DFT results

1. CuAuLi8 [I41/a]: PBEsol N(E) within ~0.4 eV of E_F 0.366 states/eV per atom, AuLi4–CuLi4 mixing energy (I4/m endmembers as reference) 0.408 meV per atom
2. RuNi4Al5 [P4/m], neutral Ru-on-Ni antisite, 30-atom cell: PBEsol N(E) within ~0.4 eV of E_F 0.440 states/eV per atom
3. Ga2Sc5Si [Fmmm], neutral Ga-on-Sc antisite defect (GaSc) (14-fold site), supercell of 32 atoms: PBEsol (remark: doubtful: it relaxed to a cell whose proportions differ from the given one's by over 8%) N(E) within ~0.4 eV of E_F 1.016 states/eV per atom
4. IrSc2 [Fd-3m], substitutional Ru impurity at the Ir site (RuIr), 1-in-8 replacement: PBEsol N(E) within ~0.4 eV of E_F 0.805 states/eV per atom
5. Au5In6Sb4 [P1], neutral Au vacancy (site 5 of 5), 30-atom cell: r2SCAN N(E) within ~0.4 eV of E_F 0.378 states/eV per atom
6. HfNbMo2N4 [P3m1], Ta substituting for Nb, 1 in 4: r2SCAN N(E) within ~0.4 eV of E_F 0.489 states/eV per atom
7. Al6CuNiPt2 [Cm]: HSE06 N(E) within ~0.4 eV of E_F 0.166 states/eV per atom
8. NbTaHfN3 [P3m1], neutral O interstitial defect (O_{i}), supercell of 48 atoms: HISS N(E) within ~0.4 eV of E_F 0.208 states/eV per atom
9. Ni4HfMg [F-43m]: AM05 N(E) within ~0.4 eV of E_F 0.765 states/eV per atom
10. Hf2NiSi3 [Fmmm], Ge substituting for Si (site 1 of 2), 1 in 18: PBEsol N(E) within ~0.4 eV of E_F 0.266 states/eV per atom
11. Ta3WCo6 [P1]: r2SCAN N(E) within ~0.4 eV of E_F 0.821 states/eV per atom, Ta2Co3–W2Co3 mixing energy (Fdd2 endmembers as reference) -3.835 meV per atom
12. Hf2TaS4Se2 [P-3m1], Bi substituting for S (site 2 of 2), 1 in 16: r2SCAN+rVV10+SOC N(E) within ~0.4 eV of E_F 0.299 states/eV per atom